Calculated properties

O vacancy with added H near the amorphous HfO2/amorphous SiO2 interface (in the amorphous HfO2, 2.7 Å away from interface 1) was studied in HSE06 (remark: one site in one model; the glass itself may hold the carrier; includes a wider rearrangement of the stack; this method missed its lab check), where its thermodynamic charge-state transition energy (+1/-1) measured from the valence band top of amorphous HfO2 equals 4.72 eV.

O vacancy with added H near the amorphous HfO2/amorphous Al2O3 interface (in the amorphous Al2O3, 0.9 Å away from interface 1) was studied in r2SCAN (remark: one site in one model; the glass itself may hold the carrier; includes a wider rearrangement of the stack; the same calculation in HSE06 missed its lab check), where its thermodynamic charge-state transition energy (+1/-1) measured from the valence band top of amorphous HfO2 equals 3.95 eV.